Simulation summary

formula & space group & theory & sizes of spin moments (with spin-orbit coupling, U) [μB] & net spin moment (with spin-orbit coupling) [μB per formula unit] \\
\hline
KPb2UCl8 & P2/m & r2SCAN+U & 2.60 & 2.89 \\